{"formula": "C3F6", "sg": "P-1", "xc": "HSE06+D3(BJ)", "remark": "without LO-TO splitting", "top zone-centre optical mode [cm-1]": 1852}
{"formula": "Ir2NiCuAl2", "sg": "P4mm", "xc": "r2SCAN", "formation energy per atom [eV atom⁻¹]": -0.58}
{"formula": "TaGeBi", "sg": "No. 129", "xc": "LDA", "remark": "doubtful: it includes the strain energy of another functional's geometry", "formation energy per atom [eV atom⁻¹]": -0.04}
{"formula": "γ′-Co3Ti", "case": "-1.5% uniaxial strain along [111]", "xc": "PBEsol", "remark": "doubtful", "net magnetic moment μ [Bohr magnetons per atom]": 0.13}
{"formula": "InAg2Ce", "sg": "No. 225", "xc": "r2SCAN", "net magnetic moment μ [Bohr magnetons per atom]": 0.17}
{"formula": "SrKGeO3F", "sg": "No. 187", "xc": "LDA", "theoretical minimum vertical band gap [eV]": 2.686}
{"formula": "Al5Cu2Co2Ag", "sg": "No. 12", "xc": "PBEsol", "volume per atom [Å³/atom]": 13.7}
{"formula": "ZnW2C", "sg": "No. 166", "xc": "r2SCAN", "volume per atom [Å³/atom]": 13.0}